According to r2SCAN+rVV10 with HSE06 band edges, a film of C2/m Zn2V2O7(110) on P2/c GdTaO4(010) (remark: 4f levels left out) has a VBO (Zn2V2O7 relative to GdTaO4) of 0.463 eV and a CBO (Zn2V2O7 relative to GdTaO4) of -1.69 eV.
At the r2SCAN+rVV10 with HSE06 band edges level, a film of R-3m RbSmO2(0001) on Fm-3m ZrO2(111) (remark: 4f levels left out) shows a VBO (RbSmO2 relative to ZrO2) of 3.94 eV and a CBO (RbSmO2 relative to ZrO2) of 3.83 eV.
At the r2SCAN+rVV10 with HSE06 band edges level, Pa-3 RuS2(100) on I41/amd In2S3(001) shows a VBO (RuS2 relative to In2S3) of 0.688 eV and a CBO (RuS2 relative to In2S3) of 0.506 eV.
At the r2SCAN+rVV10 with HSE06 band edges level, a film of P63mc CdSe(11-20) on Fm-3m Rb2TeCl6(100), lattice match 2 shows a VBO (CdSe relative to Rb2TeCl6) of 1.02 eV and a CBO (CdSe relative to Rb2TeCl6) of -0.602 eV.
According to r2SCAN+rVV10 with HSE06 band edges, a film of F-43m BeTe(110) on P63/mmc SrCuAs(10-10) has a VBO (BeTe relative to SrCuAs) of -1.29 eV and a CBO (BeTe relative to SrCuAs) of 0.574 eV.
At the r2SCAN+rVV10 with HSE06 band edges level, a film of P3121 Se(10-10) on C2/c Nb2O5(001) shows a VBO (Se relative to Nb2O5) of 3.16 eV and a CBO (Se relative to Nb2O5) of 0.629 eV.
At the r2SCAN+rVV10 with HSE06 band edges level, F-43m VFeSb(100) on Fm-3m NiO(100) shows a VBO (VFeSb relative to NiO) of 1.18 eV and a CBO (VFeSb relative to NiO) of -2.00 eV.
At the r2SCAN+rVV10 with HSE06 band edges level, a film of R-3m RbNdSe2(10-14) on I-42d AgInTe2(110) (remark: 4f levels left out) shows a VBO (RbNdSe2 relative to AgInTe2) of -0.503 eV and a CBO (RbNdSe2 relative to AgInTe2) of 1.21 eV.
At the r2SCAN+rVV10 with HSE06 band edges level, a film of P21/m TiS3(10-1) on Fd-3m Si(110), lattice match 4 shows a VBO (TiS3 relative to Si) of 0.275 eV and a CBO (TiS3 relative to Si) of 0.246 eV.
According to r2SCAN+rVV10 with HSE06 band edges, a film of F-43m InP(100) on I-4 InPS4(100) has a VBO (InP relative to InPS4) of 1.15 eV and a CBO (InP relative to InPS4) of -0.937 eV.
At the r2SCAN+rVV10 with HSE06 band edges level, a film of C2/c SrAl4O7(100) on P42/mnm GeO2(100) shows a VBO (SrAl4O7 relative to GeO2) of 0.778 eV and a CBO (SrAl4O7 relative to GeO2) of 2.62 eV.
According to r2SCAN+rVV10 with HSE06 band edges, a film of Pnma GeSe(001) on Fd-3m MgSc2S4(110) has a VBO (GeSe relative to MgSc2S4) of 1.81 eV and a CBO (GeSe relative to MgSc2S4) of 0.534 eV.
According to r2SCAN+rVV10 with HSE06 band edges, P42/mnm TiO2(110) on F-43m InAs(110) has a VBO (TiO2 relative to InAs) of -1.87 eV and a CBO (TiO2 relative to InAs) of 1.22 eV.
At the r2SCAN+rVV10 with HSE06 band edges level, a film of F-43m InP(111)B on P-3m1 Ag2BaS2(0001) shows a VBO (InP relative to Ag2BaS2) of 0.871 eV and a CBO (InP relative to Ag2BaS2) of 0.267 eV.
At the r2SCAN+rVV10 with HSE06 band edges level, a film of I4/mmm BaO2(001) on Fd-3m MgIn2S4(100) shows a VBO (BaO2 relative to MgIn2S4) of 0.748 eV and a CBO (BaO2 relative to MgIn2S4) of 1.88 eV.
At the r2SCAN+rVV10 with HSE06 band edges level, a film of P63/mmc InSe(0001) on Pnma BaH2(001) shows a VBO (InSe relative to BaH2) of -0.520 eV and a CBO (InSe relative to BaH2) of -3.28 eV.